Simulation summary

r2SCAN-D4//ωB97X-D3(BJ) predicts that the gas-phase dissociative ionization e⁻ + ZnCl2(py) → ZnCl2 + pyridine⁺ + 2 e⁻ (py: pyridine) (remark: not checked against measurements) has a thermodynamic threshold energy at 0 K of 9.95 eV.
HSE06 on r2SCAN+rVV10 geometries gives wurtzite GaN containing 58.3 at.% scandium relative to total cations (zero stress, one Sc₂₈Ga₂₀N₄₈ special quasirandom structure (SQS)) (remark: this method missed its lab check) a theoretical bandgap (counting any defect levels) of 3.50 eV.
LAK on r2SCAN geometries gives an O atom (bonded to 2 In and 1 Zn; 3.13 Å from the defect) at an O vacancy holding one H (charge -1; as H on metal; the missing O was bonded to 2 In and 1 Zn; nearest metals In at 1.6 Å, In at 1.8 Å, Zn at 2.2 Å, Zn at 2.6 Å and In at 3.4 Å) in low-density a-InGaZnO₄ model with ρ = 5.24 g·cm⁻³ (remark: such values missed their lab check; a learned potential made the glass; metals trap two of the electrons, and in HSE06 such forms are almost never as stable as charge +1) a ¹⁷O quadrupolar coupling constant C_Q of 5.14 MHz.
DFT-HSE06 predicts that the hydrogen–nitrogen complex (Hᵢ–N_O) in monoclinic hafnium(IV) oxide (charge +1, spin 1/2, on the O site with 3 Hf at a mean 2.08 Å, about C1 symmetry, nucleus: Hf with 6 O at 2.03 to 2.21 Å and 1 N at 2.50 Å, 2.5 Å from the atom with the most spin) (remark: this charge is never the stable one; the isotropic part lacks core polarization) has a ¹⁷⁷Hf HFC principal value A_ii (lowest in magnitude) of -0.55 MHz, a ¹⁷⁷Hf principal hyperfine coupling constant (middle by magnitude) of -0.78 MHz and a ¹⁷⁷Hf HFC principal value A_ii (greatest in magnitude) of 17.1 MHz.
PBE0-D3(BJ) predicts that the gas-phase reaction GeMe2(NH2)2 → GeMe2(NH2) + NH2 has a d(Ge-N) to the leaving ligand in the reactant of 1.848 angstrom, a total Wiberg-Mayer bond order to the leaving ligand of 0.85, a compliance-based force constant of the bond that breaks of 298 N/m, a Bader charge of the leaving ligand in the reactant of -0.57 e and a vertical bond dissociation energy, electronic energy only of 371 kJ/mol.
HSE06 ΔSCF on r2SCAN+rVV10 geometries predicts that a C atom (in C5H16NSi, which has no bond to the surface; bonded to 3 H and Si; C-Si 1.85 Å; one of 2 alike) of reacted SiMe3(NMe2) (turned into C5H16NSi (with H from the slab, with no bond to the surface)) on hydroxylated anatase TiO₂(001) surface (4.7 terminal OH/nm²) (adsorbed at a surface density of 0.78 × 10¹⁴ per cm²) (remark: not checked against measurements; the real surface's full reconstruction is left out; other products may be lower) has a C 1s BE shift referenced to C attached to 3 H and one Si in TMSDMA vapor of 0.66 eV.
LAK on r2SCAN geometries gives an O atom (bonded to 1 In and 2 Ga at 1.84 to 2.20 Å) in a-InGaZnO (In:Ga:Zn = 1:1:2) (defect-free, melt-quenched sample 5) (remark: such values missed their lab check; a learned potential made the glass) a ¹⁷O quadrupolar coupling constant C_Q of 4.69 MHz.
CCSD(T)//ωB97X-D3(BJ) predicts that the gas-phase dissociative electron attachment e⁻ + PH2Br → PHBr⁻ + H (remark: not checked against measurements) has a thermodynamic threshold energy at 0 K of 1.67 eV.